Simulation summary

Zn₂IrCa in Cmcm, No. 63 by DFT-r2SCAN → density of states N(E) averaged over approximately EF ± 0.4 eV 0.414 states/eV per atom
BaIrAl2In2 in Pmc21 by DFT (LDA) (remark: doubtful: it includes the strain energy of another functional's geometry) → formation energy per atom -0.42 eV/atom
AlZnCuNi(110) in F4̄3m, No. 216, thickness t = 4.1 Å by PET-OMat-S (machine-learned potential) → surface formation energy 1.29 J/m²
Ca₃PBr₃ in Pm3̄m, No. 221 by DFT-r2SCAN → hole effective mass (harmonic mean over directions) 0.454 m_0, modulus of rigidity (Hill average) 26.81 GPa, Young's modulus (Voigt–Reuss–Hill average) 65.75 GPa, elastic constant C11 94.18 GPa, elastic constant C12 12.97 GPa, elastic constant C44 20.18 GPa